Simulation summary

When SF6 adsorbed on bare α-quartz SiO2(0001), closed by siloxane bridges (coverage 0.70 per nm², intact) is calculated with ωB97M-V//r2SCAN+rVV10 (remark: not checked against measurements), the ΔE<sub>ads</sub> (negative means binding) is -0.24 eV. We ran rev-vdW-DF2//r2SCAN+rVV10 on Hf(OMe)4 adsorbed on amorphous Si3N4 with 4.3 NH2 and 4.3 NH per nm² (coverage 0.86 per nm², intact) (remark: not checked against measurements; one small patch, and a learned potential made the glass; counts from the monomer, though the vapour can be largely dimers; the surface is metastable, as it has a lower form) and found that its ΔE<sub>ads</sub> (negative means binding) is -1.97 eV. We ran ωB97M-V//r2SCAN+rVV10 on SiH<sub>3</sub>(NiPr<sub>2</sub>) adsorbed on hydroxylated m-ZrO<sub>2</sub>(-111), 4.5 bridging OH nm⁻² (coverage 0.75 per nm², intact) (remark: not checked against measurements; a bond of the surface opens) and found that its ΔE<sub>ads</sub> (negative means binding) is -1.29 eV. We ran RPBE-D3//r2SCAN+rVV10 on ZrCl4 adsorbed on amorphous HfO2 with 6.7 F per nm² (coverage 0.84 per nm², intact) (remark: not checked against measurements; one small patch, and a learned potential made the glass; the surface is metastable, as it has a lower form; a bond of the surface opens) and found that its ΔE<sub>ads</sub> (negative means binding) is -1.34 eV. When H<sub>2</sub> on Cp-precovered Mo(110) (1.7 Cp/nm²) (1.75 nm² cell) is calculated with RPBE//rev-vdW-DF2 (remark: the same calculation in rev-vdW-DF2 missed its lab check on clean surfaces), the binding energy to the surface (negative if bound) is -0.17 eV. We ran RPBE-D3//r2SCAN+rVV10 on AlMe2(OiPr) adsorbed on bare α-Al2O3(0001) (coverage 0.73 per nm², intact) (remark: not checked against measurements; counts from the monomer, though the vapour can be largely dimers; at best metastable, as a reacted form is lower in r2SCAN+rVV10) and found that its ΔE<sub>ads</sub> (negative means binding) is -4.45 eV. We ran ωB97M-V//r2SCAN+rVV10 on benzaldehyde adsorbed on Si(100)-(2×1), with one H on each dimer atom (coverage 0.85 per nm², intact) (remark: not checked against measurements; at best metastable, as a reacted form is lower in r2SCAN+rVV10) and found that its ΔE<sub>ads</sub> (negative means binding) is -0.52 eV. We ran optB88-vdW//rev-vdW-DF2 on SiH3N(C(CH3)(NCH3))(CH3) adsorbed on Ru(10-15) (remark: the same calculation in rev-vdW-DF2 missed its lab check) and found that its binding energy to the surface (negative if bound) is -4.36 eV and its formation energy relative to CH<sub>4</sub>(g), NH<sub>3</sub>(g), SiH<sub>4</sub>(g) and H<sub>2</sub>(g) is -0.18 eV. When PF<sub>3</sub> on CO-precovered Ir(111) (5.6 CO/nm²) (1.61 nm² cell) is calculated with r2SCAN+rVV10//rev-vdW-DF2 (remark: the same calculation in rev-vdW-DF2 missed its lab check on clean surfaces), the binding energy to the surface (negative if bound) is -2.37 eV. We ran ωB97M-V//r2SCAN+rVV10 on MoO<sub>2</sub>Cl<sub>2</sub> adsorbed on Cl-terminated Ge(100)-(2×1) with one Cl per dimer atom (coverage 0.78 per nm², intact) (remark: not checked against measurements) and found that its ΔE<sub>ads</sub> (negative means binding) is -0.47 eV. We ran vdW-DF2 on SiH2(NMe2)2 adsorbed on bare Cu(111) (coverage 1.14 per nm², intact) (remark: the same calculation in r2SCAN+rVV10 missed its lab check) and found that its ΔE<sub>ads</sub> (negative means binding) is -0.53 eV.